First-principles data

formula	system	functional	remark	molecular ΔE_ads (negative for binding) [eV]
amorphous HfO2 with 6.7 OH per nm²	GaCl3 adsorbed on a full inhibitor layer of aniline (bound by aniline + OH* → C6H6N* + H2O; 4.2 per nm²), less one molecule per cell,, 1.19 nm² cell	r²SCAN+rVV10	not checked against measurements; one patch of a glass that a learned potential made	-1.19